Simulation summary

compound & symmetry & method & result \\
\hline
Mg$_{2}$CdZnSeS$_{3}$ & Cm & DFT-r2SCAN & mean distance from Se to its 4 nearest neighbours 2.547 Å; mean distance from S to its 4 nearest neighbours 2.456 Å \\
Mg$_{4}$Cd$_{2}$TeSe$_{5}$ & P1 & DFT-r2SCAN & mean distance from Se to its 4 nearest neighbours 2.610 Å \\